According to r²SCAN, a vacancy on the Si site near the interface of the HfO$_{2}$/SiO$_{2}$ layers on Si(001) (1.7 Å into the Si from interface 1, the upper (001) face of Si against SiO2, at a site bonded to 4 Si) (remark: one site in one model; shallow levels aren't counted; a nearby site is lower; a lower state of another sort isn't counted; the defect moves or rebonds away from this site; includes a wider rearrangement of the stack) has a stable charge with the Fermi level at the VBM of Si of 1 e and a stable charge with the Fermi level at the CBM of Si of -1 e.
At the r²SCAN+rVV10//rev-vdW-DF2 level, the reaction Zr(CH3O)(MeCp)2(CH2)* → Zr(CH3O)(MeCp)2* + CH2* on Al-terminated D023-ZrAl3(110) (remark: this method puts whole depositions too far uphill) shows a reaction energy (each species adsorbed separately) of -0.11 eV.
According to HISS, a Si dangling bond (backed by three Si, a centre of the Pb family) with added Br near the interface of Si(001)/Si$_{4}$O$_{5}$N$_{2}$ interface (0.9 Å into the Si from interface 1) (remark: one site in one model; the site was built around H, so may be tight; a lower structure may be missing; not checked against measurements) has a binding energy (positive if bound) relative to a free Br atom (charge 0 before and after) of 0.93 eV, a binding energy (positive if bound) relative to a free Br atom (Fermi level at the VBM of Si) of 0.93 eV, a binding energy (positive if bound) relative to a free Br atom (Fermi level at mid-gap of Si) of 0.93 eV and a binding energy (positive if bound) relative to a free Br atom (Fermi level at the CBM of Si) of 0.93 eV.
According to CCSD(T)//ωB97X-D3(BJ), the ligand-exchange pathway from NbHCl$_{4}$ + AlH$_{3}$ to NbH$_{2}$Cl$_{3}$ + AlH$_{2}$Cl in the gas phase (remark: not checked against measurements) has a reaction enthalpy at 298 K of -35.3 kJ/mol.
According to optB86b-vdW on r²SCAN geometries, a tin substitutional on ruthenium in RuSi in Pm-3m, #221 (rich limits set by the pure elements or spontaneous vacancies, ignoring other compounds) (remark: not checked against measurements; may not be converged with the cell's size) has a solution energy (Ru-rich, Sn from bulk Sn) of 5.20 eV and a solution energy (Si-rich, Sn from bulk Sn) of 4.60 eV.
According to DD-RSH-CAM, a rhenium substitutional on gallium in CuAu-ordered Ga$_{0.5}$Al$_{0.5}$As in P-4m2, #115 (an ordered alloy) has a zero phonon line (electron capture at charge +1) of 1.43 eV, a relaxation energy (electron capture at charge +1) of 0.08 eV, an emission peak if radiative (electron capture at charge +1) of 1.34 eV and an emission width at 300 K (electron capture at charge +1) of 0.15 eV.
According to r²SCAN on r²SCAN+rVV10 geometries, a free-standing (101) film of 6 cation layers cut from tetragonal (P42/nmc) ZrO2 (indexed on a 3.6 × 3.6 × 5.2 Å cell, bare, doped with 1 Be for Zr and 1 O vacancy per 45 Å² cell, dopants in the outermost cation layer) (remark: the same calculation in r2SCAN+rVV10 missed its lab check; the doped film is only metastable with the dopants in the middle) has a segregation energy from the film's middle (negative if favorable) of -1.485 eV per Be.
At the harmonic transition-state theory on optB88-vdW//rev-vdW-DF2 level, the reaction SiH$_{3}$N(CH$_{3}$)$_{2}$* → N(CH$_{3}$)$_{2}$* + SiH$_{3}$* on Ni/Si-terminated NiSi(111) precovered with 1.9 (Cp) per nm² (1.54 nm² cell) (remark: the same calculation in rev-vdW-DF2 missed its lab check on clean surfaces' barriers; a lower path, on which other bonds change too, may exist; any barrier to entering the layer is left out; may be too fast, as any rise to the separated fragments isn't counted) shows a log10 of the reaction probability per collision from the gas (300 °C, if the layer doesn't block it) of -2.9.
According to r²SCAN, a Ge dangling bond (backed by three O) near the interface of GeO2 on Ge(001) (3.7 Å into the amorphous GeO2 from interface 2, total charge 0, reaction: Ge-H + HCl → Ge-Cl + H2) (remark: one path at one site in one model; an end point may not be fully relaxed; the reactants have a lower arrangement; not checked against measurements) has an energy of the initial state relative to the neutral passivated site alone and HCl in the gas of -0.16 eV.
At the LC-ωPBE-D3(BJ)/SMD//B3LYP-D4 level, aqueous-phase HF attack cleaving the B–O linkage of a B(OH)$_{2}$-OSi(OH)$_{3}$ cluster representing borosilicate glass (1 further explicit water, etchant at 1 mol/L, associative path) (remark: this method missed its lab check) shows a Gibbs energy of the third intermediate relative to the separated reactants (adduct, 25 °C) of 40.7 kJ/mol and a Gibbs energy of the product complex relative to the separated reactants (25 °C) of 16.7 kJ/mol.
At the GGA-PBEsol level, fcc Cu (perfect crystal) (pulled normal to (11-1) at 0 K with the lateral lattice held and no shear, in its smallest cell, which allows no slip, tension positive) shows a normal stress (at 30% strain) of 24.2 GPa and a normal stress (at 33% strain) of 22.8 GPa.
According to ωB97M-V/SMD//B3LYP-D4, the second activated complex formed as HF splits the germanium–oxygen bond of Ge(OH)$_{3}$-OGe(OH)$_{3}$ (a cluster mimicking GeO$_{2}$) in aqueous solution (1 further explicit water, etchant at 1 mol/L, associative path; at this point: H transfer) has a Ge-O Wiberg bond order (bond to the leaving group) of 0.59, an intrinsic atomic orbital charge on the central Ge of 1.79 e and an intrinsic atomic orbital charge on the leaving O of -0.97 e.
At the HSE level, Si on Zr's site next to Ti on Zr's site in monoclinic ZrO2 in P21/c (charge -1, spin 1/2, about C1 symmetry, nucleus: Ti with 7 O at 2.01 to 2.37 Å and 1 Si at 2.84 Å, part of the defect and with the most spin) (remark: transition-metal guests' couplings missed their lab check; much of the isotropic part may be the PAW potential's error; the orbital term is left out, and may be large) shows a principal ⁴⁷Ti hyperfine value (smallest in size) of 16.8 MHz, a principal ⁴⁷Ti hyperfine value (middle in size) of 40.2 MHz, a principal ⁴⁷Ti hyperfine value (largest in size) of 78.7 MHz and a core-polarization part of the isotropic ⁴⁷Ti hyperfine coupling of 61.2 MHz.
At the r²SCAN level, Mn in place of Al at the coincident-lattice interface between the Al-terminated (001) face of θ-CuAl$_{2}$ and the Ta-terminated (0001) face of WC-type TaN (one solute atom per 1.08 nm², matched at 3:15 surface cells, rotated by 15°, TaN strained by 0.1% and -3.7%) (remark: not checked against measurements; an idealized interface, with no sites tried inside the TaN; the fracture surfaces are metastable; the host has moments that may be an artifact; the conductor would break within itself first) shows a free-surface segregation energy from a substitutional site in bulk CuAl2 (negative if bound) (solute on the TaN fracture surface) of -0.09 eV.
According to r²SCAN on HSE06 geometries, the complex formed by a carbon substitutional on aluminum and a gallium substitutional on aluminum in sapphire (Al$_{2}$O$_{3}$) (charge 0, spin 1/2, about C1 symmetry) (remark: this charge is never the stable one) has a net spin on all the Al atoms of 0.04 electrons, a net spin on all the C atoms of 0.68 electrons, a net spin on all the Ga atoms of 0.01 electrons and a net spin on all the O atoms of 0.27 electrons.
According to rev-vdW-DF2, the band of the symmetric Ti-Cl stretch of Cl bonded to Ru and Ti (mixed with the Ru-Cl stretch of Cl bonded to Ru and Ti; one mode per cell) at the reacting site before the step TiCl3* → TiCl2* + Cl* (earlier: TiCl4 dissociates at its bond to Cl) on uncovered (0001) face of ruthenium (1.0 nm² cell) (remark: not checked against measurements) has an infrared intensity (per cell, field normal to the surface) of 9.5 km/mol.